## TiVRuC (P-3m1), neutral C vacancy (next to 6 V), 32-atom cell
r2SCAN results
average DOS within approximately ±0.4 eV of the Fermi level: 0.717 states/eV per atom

## Al2 Ga2 Lu3 O12 Sc1 (R3, rhombohedral)
PBE results
elastic stiffness constant C44: 72.16 GPa
maximum phonon frequency at Γ (simulation cell): 666.4 cm⁻¹

## (010)-oriented B2 Nb1 W1 surface (Amm2, orthorhombic), 9.6-Å-thick slab
LDA results
electron work function: 4.70 eV

## In2BPAs2 (I-4m2)
PBE results
average volume per atom: 22.7 Å³ per atom

## zinc-blende CdTe (F-43m), (110) surface, 9.4 Å film
LDA results
calculated lowest direct bandgap: 1.508 eV
experiment: bulk CdTe (zinc blende, F-43m): band gap 1.47 eV (298 K)

## D03 Mg3Pr
PBE results
remark: not the ground state
ΔHf: -0.05 eV per atom
experiment: formation enthalpy -46.7 kJ/mol

## C1 Ge1 Si1 Sn1 (P3m1, trigonal), neutral Sn interstitial (Sn_i), periodic cell with 36 atoms
PBE results
greatest distance moved by any host atom: 2.029 Å

## N3 Nb3 P1 Ta1 (Pm, monoclinic), neutral P on the N site (P_N) (site 1 of 3), periodic cell with 32 atoms
r2SCAN results
remark: doubtful: the average over energy may be far from the value at the Fermi level itself, and can even change the other way
average DOS within approximately ±0.4 eV of the Fermi level: 0.129 states/eV per atom

## (11-20)-oriented Ba1 Na9 surface (P-6m2, hexagonal), 7.8-Å-thick slab
WC results
electron work function: 1.66 eV

## Nb5 Se4 (I4/m, tetragonal), neutral Nb monovacancy (V_Nb) (12-fold site), periodic cell with 27 atoms
PBEsol results
mean outward displacement of first-shell atoms from the defect site: -0.011 Å
greatest distance moved by any host atom: 0.083 Å

## ordered Ge0.875Si0.125 (C2/m, monoclinic), neutral Si on the Ge site (Si_Ge) (site 5 of 5), 32-atom host supercell, Ge-rich regime
PBE results
remark: doubtful: it includes the strain energy of another functional's geometry
E_form: -0.21 eV

## Ta2O5 (Cmmm), (010) surface, 12.9 Å film
MACE-MPA-0 (machine-learned potential) results
γ_surf: 0.69 J/m²

## RbSmTe2 (R-3m), (11-20) surface, 4.6 Å film
CHGNet 0.3.0 (machine-learned potential) results
γ_surf: 0.30 J/m²

## W2Mo (Fmmm), (001) surface, 13.4 Å film
PBEsol results
mean nearest-neighbour (NN) spacing: 2.674 Å
height difference between the highest and lowest nuclei in the film: 10.96 Å
shortest interatomic distance d_min: 2.650 Å

## (110)-oriented alpha-iron surface, 17.7-Å-thick slab
r2SCAN results
net magnetization: 2.70 Bohr magnetons per atom

## ordered PbS0.8Se0.2 (C2/m, monoclinic), neutral Cu in an interstitial position (Cu_i), periodic cell with 30 atoms
PBEsol results
greatest distance moved by any host atom: 0.285 Å

## potassium hexafluororhodate(IV) (K2RhF6) (P-3m1, trigonal)
PBEsol results
ΔHf: -2.22 eV per atom

## Pb2TeS (P4/mmm), (110) surface, 12.6 Å film
TPSS results
E_vac − E_CBM: 3.82 eV

## V1 Zr3 (Fm-3m, cubic)
PBE results
ΔHf: 0.17 eV per atom

## tetragonal thallium indium diselenide (I4/mcm, tetragonal)
HSE06@PBE results
calculated largest gap near EF: 0.904 eV
calculated gap between the highest occupied and lowest unoccupied levels: 0.904 eV
experiment: band gap 1.1 eV

## alpha-strontium disilicide, Ge-for-Si substitution (Ge_Si), sublattice concentration 1/16
PBEsol results
ΔE_sub: -0.07 eV

## (001)-oriented ordered Ta0.6Nb0.4 surface (C2/m, monoclinic), 10.3-Å-thick slab
MACE-MPA-0 (machine-learned potential) results
γ_surf: 2.26 J/m²

## Ga3Al2As4Sb (R3m), neutral Sb-on-As antisite (site 4 of 4), 30-atom cell
HSEsol results
calculated largest gap near EF: 0.850 eV
calculated gap between the highest occupied and lowest unoccupied levels: 0.850 eV

## ordered Cd0.5Hg0.5Te (P1, triclinic), neutral Cu in an interstitial position (Cu_i), relative to the pure elements, supercell of 24 atoms
PBE results
E_form: 0.76 eV